First-principles data

When Mo at the Σ9 symmetric tilt boundary with GB plane (114) and tilt axis [11̄0] in bcc W (areal solute density 1/0.85 nm⁻²) is calculated with DFT (r2SCAN) (remark: this method missed its lab check), the impurity segregation energy from substitutional solution in bulk tungsten, energetically most favourable site (negative if bound) is -0.20 eV.